Simulation summary

| Formula | Symmetry | Theory | Density of states at the Fermi energy [per eV per atom] |
|---|---|---|---|
| Hf2TiPd4Sb4 | Pm | DFT (r2SCAN) | 0.17 |
| V2PdGa | #123 | DFT (r2SCAN) | 0.47 |
| BaSr3Ir | #4 | r²SCAN+rVV10 | 0.61 |
| FeAl | Cm | DFT (r2SCAN) | 0.36 |